Crystal & Space group & System & Functional & Ionisation energy [eV] \\
\hline
Na8SnSb4 & Fd-3m & (111) surface & r2SCAN+rVV10 & 3.0 \\